amorphous SiO2 with 4.1 × 10¹⁴ F atoms/cm², etch step (*O)2SiF2 + CH3F(g) → (*O)SiF3 + *OCH3 (CH3F breaking the Si-O back bond; once the site has reacted with 1 HF), Si site with initial bond lengths Si-F 1.56, 1.57 Å and Si-O 1.60, 1.60 Å, breaking the 1.60 Å bond, 1.45 nm² cell by r²SCAN+rVV10 (remark: one patch of a glass that a learned potential made; one site of one small amorphous model; the surface is metastable, as it has a lower form) -> change in the cell's outward dipole (at the transition state, from the surface before the step) 0.66 e Å, change in the cell's outward dipole (with the products adsorbed, from the surface before the step) 0.29 e Å
Si(110):H (1 H per top Si), etch step (*Si)(*SiH)SiBr2 + Br2(g) → (*Si)SiBr3 + *SiHBr (Br2 breaking the Si-Si chain bond; once the site has reacted with 1 HBr), simulation cell of 1.25 nm² by r²SCAN+rVV10 (remark: a ligand bridges two atoms, which the equation doesn't show) -> change in the cell's outward dipole (after the step, with any gaseous product gone, from the surface before the step) -0.21 e Å
Ge(111):H (1 H per top Ge), etch step (*Ge)SiH3 + HCl(g) → *GeH + SiH3Cl(g) (HCl breaking the last Si-Ge back bond), simulation cell of 1.25 nm² by r²SCAN+rVV10 -> change in the cell's outward dipole (at the transition state, from the surface before the step) -0.43 e Å, Hirshfeld charge of the reacting Ge atom (at the transition state) 0.07 e, Hirshfeld charge of the reacting Si atom (at the transition state) 0.28 e, Hirshfeld charge of the reacting Cl atom (at the transition state) -0.27 e, Hirshfeld charge of the reacting H atom (at the transition state) -0.03 e, change in the cell's outward dipole (after the step, with any gaseous product gone, from the surface before the step) -0.01 e Å
otherwise hydrogen-terminated Si(110) surface, reaction AsH2* + H* → AsH* + H2(g) (elimination from an adsorbed fragment; the group's H leaves with the other site's H) at two bonded surface atoms (Ge-AsH2 and Ge-H), in-plane supercell area of 1.25 nm² by r²SCAN+rVV10 -> change in the cell's outward dipole (at the transition state, from the surface before the step) -0.07 e Å, Hirshfeld charge of the reacting Ge atom (at the transition state) 0.05 e, Hirshfeld charge of the reacting As atom (at the transition state) 0.07 e